Simulation summary

compound	space group	case	method	result
elemental silicon	Fd-3m	lattice Si atom given an initial recoil energy, bonded to 4 Si, 144-atom cell at 0 K, kicked along [0.72 1 0.27], 24° from pointing at a bonded neighbour, on a line that passes 1.0 Å from the Si atom 2.1 Å ahead, one trajectory after a recoil of 20.6 eV	r2SCAN molecular dynamics	E_kin of the PKA at 37.39 fs 3.36 eV; E_kin of the PKA at 54.74 fs 0.67 eV; E_kin of the PKA at 85.55 fs 0.12 eV
SiGe	F-43m	lattice Si atom given an initial recoil energy, bonded to 4 Ge, 144-atom cell at 0 K, kicked along [-1 1 0.2], 43° from pointing at a bonded neighbour, on a line that passes 0.5 Å from the Si atom 3.9 Å ahead, one trajectory after a recoil of 11.9 eV	r2SCAN molecular dynamics	E_kin of the PKA at 3.75 fs 11.22 eV; E_kin of the PKA at 5.03 fs 10.72 eV; E_kin of the PKA at 7.69 fs 9.42 eV; E_kin of the PKA at 12.07 fs 7.39 eV; E_kin of the PKA at 16.92 fs 6.70 eV; E_kin of the PKA at 25.26 fs 6.23 eV
trisilicon tetranitride	-	lattice N atom given an initial recoil energy, β-Si3N4 structure, on a threefold axis, bonded to 3 Si, 182-atom cell at 0 K, kicked along [0.03 -0.27 0.24 1], 41° from pointing at a bonded neighbour, on a line that passes 0.9 Å from the N atom 2.7 Å ahead, one trajectory after a recoil of 17.2 eV	r2SCAN molecular dynamics	E_kin of the PKA at 293.1 fs 0.04 eV
carborundum	F-43m	lattice C atom given an initial recoil energy, bonded to 4 Si, 184-atom cell at 0 K, kicked about 3° off [110], 33° from pointing at a bonded neighbour, on a line that passes 0.2 Å from the C atom 3.1 Å ahead, one trajectory after a recoil of 24.8 eV	r2SCAN molecular dynamics	E_kin of the PKA at 269.81 fs 0.07 eV
silicon dioxide	-	lattice O atom given an initial recoil energy, α-quartz structure, bonded to 2 Si, 180-atom cell at 0 K, kicked along [0.45 0.55 -1 -0.62], 48° from pointing at a bonded neighbour, on a line that passes 0.6 Å from the O atom 4.5 Å ahead, one trajectory after a recoil of 22.6 eV	r2SCAN molecular dynamics	E_kin of the PKA at 311.69 fs 0.12 eV